First-principles data

Formula & Case & Theory & Remark & Contribution of layer 5 from the bottom to the conduction band minimum [%] & Contribution of layer 6 from the bottom to the conduction band minimum [%] \\
\hline
a 6-layer stack of BN in Ab Bc Ca Ab Bc Ab stacking & sites lettered from the bottom, anions in capitals & r²SCAN+rVV10 & not checked against measurements & 41 & 6 \\
6-layer WSe₂ (stacking AbA/CaC/AbA/CaC/AbA/BcB) & sites lettered from the bottom, anions in capitals & rev-vdW-DF2 with spin-orbit coupling & not checked against measurements & 14 & 3 \\
a 6-layer stack of WS2 in AbA CaC AbA BcB CaC AbA stacking & sites lettered from the bottom, anions in capitals & r²SCAN+rVV10 & not checked against measurements & 3 & 0.00 \\